Simulation summary

rutile stannic oxide (P4_2/mnm), pair made of an aluminum substitutional on tin and a zinc substitutional on tin (Al_Sn–Zn_Sn), charge -2, spin 1/2, about Cs symmetry, nucleus: Sn with 6 O at 1.99 to 2.15 Å, 2.15 Å from the atom with the most spin | DD-PBE0 on HSE06 geometries (remark: the isotropic part lacks core polarization) | Fermi contact term of the ¹¹⁹Sn hyperfine interaction: 160 MHz | anisotropic part (A∥ − a)/2 of the ¹¹⁹Sn hyperfine interaction: 8.03 MHz
zinc(II) oxide, palladium substitutional on zinc (Pd_Zn), charge -1, spin 1/2, about Cs symmetry, nucleus: O with 3 Zn at 1.90 to 1.91 Å, 2.61 Å from the atom with the most spin | DFT-HSE06 | smallest-magnitude principal value of the ¹⁷O hyperfine tensor: -0.96 MHz | intermediate-magnitude principal value of the ¹⁷O hyperfine tensor: -1.03 MHz | oxygen-17 hyperfine interaction tensor eigenvalue farthest from zero: -5.37 MHz | core-polarisation term of the isotropic ¹⁷O HFCC: 0.79 MHz
wurtzite GaN (P63mc), Mn on Ga's site next to interstitial N, charge 0, spin 5/2, about C1 symmetry, nucleus: Ga with 4 N at 1.91 to 1.98 Å, 3.36 Å from the atom with the most spin | DFT-HSE06 (remark: a state with opposed spins is lower; not HSE06's ground state; the isotropic part lacks core polarization) | smallest-magnitude principal value of the ⁶⁹Ga hyperfine tensor: 25.7 MHz | middle principal value of A(⁶⁹Ga) by magnitude: 26.3 MHz | gallium-69 hyperfine parameter along the principal axis of strongest coupling: 38.5 MHz
reaction Rh(EtCp)(cod)* → Rh(cyclo[CH2CH2CHCHCH2CHCHCH])(EtCp)* + H* on Rh(111) precovered with 5.7 NH per nm², 1.57 nm² cell, cod: 1,5-cyclooctadiene | harmonic transition-state theory on rev-vdW-DF2 (remark: this method missed its lab check on clean surfaces' barriers; may be too fast, as any rise to the separated fragments isn't counted) | log10(k_f/s⁻¹) at 200 °C: 3.1 | log10(k_f/s⁻¹) at 300 °C: 4.8 | log10(k_f/s⁻¹) at 400 °C: 6.0
Ru(Me-amd)2(CO) adsorbed on Al/Ru-terminated RuAl(110), Me-amd: N,N'-dimethylacetamidinate | rev-vdW-DF2 | maximum C-N bond length within the adsorbate: 1.48 Å | maximum C-C bond length within the adsorbate: 1.52 Å | ruthenium–carbon bond length in the adsorbate: 1.97 Å | carbon–oxygen bond length in the adsorbate: 1.20 Å
decomposition of surface-bound CH2C to surface-bound CHC and hydrogen adatom on Ir(100) | r2SCAN+rVV10//rev-vdW-DF2 (remark: not checked against measurements) | reaction energy E_rxn, non-interacting separate adsorbates: -0.43 eV
ZrSiO4 (I41/amd), Ca on Zr's site | DFT-r2SCAN | calcium Bader net charge at a total defect charge of 0: 1.61 e | calcium Bader net charge at a total defect charge of -2: 1.61 e
m-zirconium oxide, pair made of a chlorine substitutional on oxygen and an yttrium substitutional on zirconium (Cl_O–Y_Zr), charge +1, spin 1/2, on the O site with 3 Zr at a mean 2.09 Å, about C1 symmetry, nucleus: Cl with 2 O at 2.37 to 2.70 Å, 3 Zr at 2.47 to 3.03 Å and 1 Y at 2.74 Å, part of the defect, 2.37 Å from the atom with the most spin | DFT-HSE06 (remark: this charge is never the stable one; the isotropic part lacks core polarization; in a test radical the isotropic part was over 25% off the all-electron value) | ³⁵Cl A-tensor eigenvalue with the smallest absolute value: 41.3 MHz | intermediate-magnitude principal value of the ³⁵Cl hyperfine tensor: 41.6 MHz | ³⁵Cl principal hyperfine coupling constant of largest magnitude: 121 MHz
amorphous indium zinc oxide with an atomic In:Zn ratio of 1:1, Zn atom (bonded to 4 O; 3.83 Å from the defect) at interstitial H (charge +1; as a hydroxyl; nearest metals In at 2.6 Å, In at 2.6 Å, In at 2.8 Å, Zn at 2.9 Å and Zn at 3.1 Å) | DFT-r2SCAN (remark: such values missed their lab check; a learned potential made the glass) | ⁶⁷Zn quadrupolar coupling constant C_Q: 34.0 MHz | EFG asymmetry parameter η: 0.33
wurtzite AlN(0001) capacitor with Ru(0001) electrodes under short-circuit boundary conditions, t = 16 cation planes, hcp Ru with in-plane lattice set to the film's, abrupt interfaces, single polarization domain | PBEsol on r2SCAN+rVV10 geometries (remark: not checked against measurements; sensitive to the k-mesh) | out-of-plane electric field in the film (negative when opposite to the polarization): 0.4 MV/cm
copper (Fm-3m), (100) cleavage with Y replacing Cu atoms at the fracture plane, Y coverage 3.92 atoms nm⁻² or 1 per 4 primitive 1×1 cells, no net cell charge, cleavage through a 1.79 Å interlayer gap | PBEsol on rescaled r2SCAN geometries (remark: not checked against measurements) | Griffith work of fracture after relaxation (both fracture surfaces together): 2.45 J m⁻²
gas-phase ligand exchange CoCl2 + Al(N(CH3)2)3 → Co(N(CH3)2)Cl + Al(N(CH3)2)2Cl | transition-state theory with Eckart tunneling on ωB97M-V//ωB97X-D3(BJ) (remark: not checked against measurements; in ωB97M-V at 300 °C it's limited by collisions, so only an upper bound; part of the path wasn't followed, so the barrier may be higher; overstated, as the saddle lies below the reactants; the pair may be trapped as a complex) | log₁₀ reaction probability per collision (100 °C, high-pressure limit): 0.0 | log₁₀ reaction probability per collision (200 °C, high-pressure limit): 0.0 | log₁₀ reaction probability per collision (300 °C, high-pressure limit): 0.0 | log₁₀ reaction probability per collision (400 °C, high-pressure limit): 0.0
amorphous indium gallium oxide with an atomic In:Ga ratio of 1:2, In atom (bonded to 6 O at 2.06 to 2.38 Å), sample 6, generated by quenching, no defect introduced | DFT-r2SCAN (remark: such values missed their lab check, which had only other elements; a learned potential made the glass) | C_Q(¹¹⁵In): -316 MHz | EFG asymmetry parameter η: 0.30
Si(OEt)4 adsorbed on Si(111), with one Cl on each top Si atom, adsorbed as the whole molecule, 0.87 per square nanometre | ωB97M-V//r2SCAN+rVV10 (remark: not checked against measurements) | energy of adsorption, negative when adsorption is favorable: -0.71 eV
niobium trialuminide (I4/mmm), N bound to the Nb vacancy, relative to the defect-free crystal, N adjacent to 5 Al, NH3 as N source and H2 as by-product, pure Nb as reservoir for the removed Nb | DFT-r2SCAN (remark: not checked against measurements) | energy of solution ΔE_sol (ZPE not included): 3.14 eV | zero-point-corrected energy of solution ΔE_sol: 2.71 eV
bixbyite In2O3 (Ia-3), Ga on In's site next to Zn on In's site, charge -1, on the In site with 6 O at 2.18 Å and the In site with 6 O at 2.13 to 2.23 Å, atom: Ga with 6 O at 1.99 to 2.10 Å, part of the defect | r2SCAN ΔSCF (remark: such values missed their lab check, which had only other elements) | ΔE_B(Ga 2p) relative to Ga_In (q = 0): -0.49 eV | initial-state component of the Ga 2p XPS chemical shift, referenced to gallium substituting for indium in the 0 charge state: -0.48 eV | final-state component of the Ga 2p CLS (vs. Ga_In with q = 0): -0.01 eV
alpha-aluminium oxide (R-3c), pair made of a silicon substitutional on aluminum and a native oxygen interstitial (Si_Al–O_i), charge +1, C1 symmetry, local vibrational mode: the highest of 2, an asymmetric O-O-Si stretch | DFT-r2SCAN | fractional contribution of the defect's oxygen atom to the kinetic energy of the mode: 0.57 | fraction of the mode's kinetic energy on one O atom 1.41 Å from the defect O atom: 0.33 | fractional contribution of the defect's silicon atom to the kinetic energy of the mode: 0.08 | angle between the c axis and the displacement of the defect O atom: 75 deg
the reaction SiH2Cl2* → SiHCl2* + H* on Ni/Si-terminated NiSi(111) precovered with 1.9 (Cp) per nm², 1.54 nm² cell | r2SCAN+rVV10//rev-vdW-DF2 (remark: the same calculation in rev-vdW-DF2 missed its lab check on clean surfaces' barriers; getting through the layer probably has a higher barrier; no saddle, as the path falls straight to the products; the top lies below the separated reactants or products) | maximum energy along the proposed path relative to the separately adsorbed products: 1.45 eV | energy of the highest point on the proposed path relative to the gas-phase reactant: -0.57 eV
amorphous Al2O3 on cubic bixbyite In2O3(001), Al atom (bonded to 4 O at 1.73 to 1.85 Å; 1.9 Å from the defect's centre; 0.9 Å into the amorphous Al2O3 from the interface) at an O vacancy (charge +2; 0.1 Å into the amorphous Al2O3 from the interface) in a stack | PBEsol ΔSCF on HSE06 geometries (remark: atoms' shifts narrowly missed their lab check; one small model of the interface; includes a wider rearrangement of the stack; the frozen core made Al's shifts 12% off in test molecules) | Al 2p XPS peak shift toward higher binding energy from the average position inside the amorphous Al2O3 before the defect is introduced: 0.49 eV | initial-state component of the Al 2p binding-energy shift, referenced to the average peak position inside the pristine a-Al2O3: 0.65 eV | Al 2p final-state shift, referenced to the mean peak position in the interior of the pristine amorphous Al2O3: -0.16 eV
hydroxylated α-cristobalite SiO2(101) (single silanols, 4.9 OH/nm²), gain peak (mostly the O-H stretch of weakly hydrogen-bonded OH bonded to Si) in the infrared difference spectrum (after less before, reacting groups only, field normal to the surface, 20 cm-1 line width) of the step O-Ru(C5H5)* + HCOOH → O-Ru(O2CH)* + CpH (earlier: RuCp2 binds at O-H and loses Cp as CpH), cell area 1.6 nm² | r2SCAN+rVV10 (remark: not checked against measurements; the product may have lower forms) | IR intensity gain per cell, expressed as a single line of equal peak height: 12 km/mol
gaseous CrO2I2, name: diiododioxochromium | r2SCAN-D4//ωB97X-D3(BJ) (remark: not checked against measurements; the double hybrid and the other functionals disagree; this method's vertical and adiabatic electronic energies are in an impossible order, so at least one is poor) | vertical ionisation energy (VIE): 9.57 eV | adiabatic ionisation potential (AIP) for forming the rearranged cation: 10.10 eV
amorphous gallium zinc oxide with an atomic Ga:Zn ratio of 1:1, O atom (of a hydroxyl; neighbours Ga at 2.05 Å (which has 3 O), Zn at 2.08 Å (4 O), Ga at 2.15 Å (5 O); H at 0.967 Å; 0.97 Å from the defect) at interstitial H (charge -1; as a hydroxyl; nearest metals Ga at 2.5 Å, Ga at 2.6 Å, Zn at 2.6 Å, Zn at 2.9 Å and Zn at 3.4 Å) | LAK ΔSCF on r2SCAN geometries (remark: a learned potential made the glass; metals trap two of the electrons; includes a lasting rearrangement of the glass; without the cell's charged background, about 0.2 eV higher per unit of positive charge) | O 1s core-level binding energy shift relative to the O average in the defect-free film: 1.35 eV
protonolysis reaction MoH2Cl2(g) + H2(g) → MoH3Cl(g) + HCl(g) | ωB97X-D3(BJ) | length of the reacting Mo–Cl bond in the first reactant: 2.23 Å | Mo–Cl Mayer bond order in the first reactant (reacting bond): 1.09 | atomic charge of Mo in the first reactant from Hirshfeld population analysis: 0.56 e | length of the reacting H–H bond in the second reactant: 0.76 Å | H–H Mayer BO (reacting bond of reactant 2): 1.00
amorphous gallium zinc oxide with an atomic Ga:Zn ratio of 5:1, O atom (bonded to 2 Ga and 1 Zn at 1.83 to 1.94 Å), sample 7, generated by quenching, no defect introduced | DFT-r2SCAN (remark: such values missed their lab check; a learned potential made the glass) | nuclear quadrupole coupling constant C_Q of ¹⁷O: 6.51 MHz | EFG asymmetry parameter η: 0.30